First-principles data

Rb2ZrTe3 [P21/c] by r²SCAN+SOC => valence-band spin splitting Δv 0.00 meV, valence-band spin-splitting constant 0.00 eV Å, conduction-band spin splitting 0.00 meV, conduction-band spin-splitting constant α 0.00 eV Å
orthorhombic intermetallic Cs4ZnBi2 [C2221] by r²SCAN+SOC => valence-band spin splitting Δv 150 meV, conduction-band spin splitting 0.00 meV
Ba3MoO6 [C2/m] by r²SCAN+SOC => valence-band spin splitting Δv 0.00 meV, valence-band spin-splitting constant 0.00 eV Å, conduction-band spin splitting 0.00 meV, conduction-band spin-splitting constant α 0.00 eV Å
orthorhombic Sr2GeS4 [Pnma] by r²SCAN+SOC => valence-band spin splitting Δv 0.00 meV, valence-band spin-splitting constant 0.00 eV Å, conduction-band spin splitting 0.00 meV, conduction-band spin-splitting constant α 0.00 eV Å
triclinic VNCl4 [P-1] by r²SCAN+SOC => valence-band spin splitting Δv 0.00 meV, valence-band spin-splitting constant 0.00 eV Å, conduction-band spin splitting 0.00 meV, conduction-band spin-splitting constant α 0.00 eV Å
PdN2F2 [C2/m] by r²SCAN+SOC => valence-band spin splitting Δv 0.00 meV, valence-band spin-splitting constant 0.00 eV Å, conduction-band spin splitting 0.00 meV, conduction-band spin-splitting constant α 0.00 eV Å
hexagonal Hg4OF6 [P63mc] by r²SCAN+SOC => valence-band spin splitting Δv 0.00 meV, conduction-band spin splitting 0.00 meV
C8H7N3O3S [P-1] by r²SCAN+SOC => valence-band spin splitting Δv 0.00 meV, valence-band spin-splitting constant 0.00 eV Å, conduction-band spin splitting 0.00 meV, conduction-band spin-splitting constant α 0.00 eV Å
orthorhombic intermetallic Rb2AgBi [Cmcm] by r²SCAN+SOC => valence-band spin splitting Δv 0.00 meV, valence-band spin-splitting constant 0.00 eV Å, conduction-band spin splitting 0.00 meV, conduction-band spin-splitting constant α 0.00 eV Å
monoclinic Na2InCO7P [P21/m] by r²SCAN+SOC => valence-band spin splitting Δv 0.00 meV, valence-band spin-splitting constant 0.00 eV Å, conduction-band spin splitting 0.00 meV, conduction-band spin-splitting constant α 0.00 eV Å
FrK5Cl6 [C2/m] by r²SCAN+SOC => valence-band spin splitting Δv 0.00 meV, valence-band spin-splitting constant 0.00 eV Å, conduction-band spin splitting 0.00 meV, conduction-band spin-splitting constant α 0.00 eV Å
monoclinic Nb2Rb2P2S11 [P21/m] by r²SCAN+SOC => valence-band spin splitting Δv 0.00 meV, valence-band spin-splitting constant 0.00 eV Å, conduction-band spin splitting 0.00 meV, conduction-band spin-splitting constant α 0.00 eV Å
rhombohedral Y2CaK7B15O30 [R32] by r²SCAN+SOC => valence-band spin splitting Δv 0.00 meV, conduction-band spin splitting 0.00 meV
KAlSi3O8 [P-1] by r²SCAN+SOC => valence-band spin splitting Δv 0.00 meV, valence-band spin-splitting constant 0.00 eV Å, conduction-band spin splitting 0.00 meV, conduction-band spin-splitting constant α 0.00 eV Å
LiLa2AgO2Se2 [P-4m2] by r²SCAN+SOC => valence-band spin splitting Δv 0.00 meV, valence-band spin-splitting constant 0.07 eV Å, conduction-band spin splitting 0.00 meV, conduction-band spin-splitting constant α 0.07 eV Å
NaH2PO4·2H2O [P212121] by r²SCAN+SOC => valence-band spin splitting Δv 0.00 meV, conduction-band spin splitting 0.00 meV
tetragonal CaBa2S2I2 [I4/mmm] by r²SCAN+SOC => valence-band spin splitting Δv 0.00 meV, valence-band spin-splitting constant 0.00 eV Å, conduction-band spin splitting 0.00 meV, conduction-band spin-splitting constant α 0.00 eV Å
monoclinic BaYAgTe3 (barium yttrium silver telluride) [C2/m] by r²SCAN+SOC => valence-band spin splitting Δv 0.00 meV, valence-band spin-splitting constant 0.00 eV Å, conduction-band spin splitting 0.00 meV, conduction-band spin-splitting constant α 0.00 eV Å
Ti2Pt2InSb [I-42d] by r²SCAN+SOC => valence-band spin splitting Δv 0.00 meV, conduction-band spin splitting 0.00 meV
monoclinic Li5YO4 (lithium yttrium oxide) [P2/m] by r²SCAN+SOC => valence-band spin splitting Δv 0.00 meV, valence-band spin-splitting constant 0.00 eV Å, conduction-band spin splitting 0.00 meV, conduction-band spin-splitting constant α 0.00 eV Å
tetragonal Cs3SbBr6 [P42/m] by r²SCAN+SOC => valence-band spin splitting Δv 0.00 meV, valence-band spin-splitting constant 0.00 eV Å, conduction-band spin splitting 0.00 meV, conduction-band spin-splitting constant α 0.00 eV Å
cubic K4Pa3NbO12 (potassium protactinium niobium oxide) [Im-3m] by r²SCAN+SOC => valence-band spin splitting Δv 0.00 meV, valence-band spin-splitting constant 0.00 eV Å, conduction-band spin splitting 0.00 meV, conduction-band spin-splitting constant α 0.00 eV Å
tetragonal Os2K4OCl10 [I4/mmm] by r²SCAN+SOC => valence-band spin splitting Δv 0.00 meV, valence-band spin-splitting constant 0.00 eV Å, conduction-band spin splitting 0.00 meV, conduction-band spin-splitting constant α 0.00 eV Å
C9H10ClN3O5Ru [P-1] by r²SCAN+SOC => valence-band spin splitting Δv 0.00 meV, valence-band spin-splitting constant 0.00 eV Å, conduction-band spin splitting 0.00 meV, conduction-band spin-splitting constant α 0.00 eV Å